First-principles data

r2SCAN+U gives Ca3Fe2(SeO3)6 [R-3c] a volume of 14.2 Å³ per atom.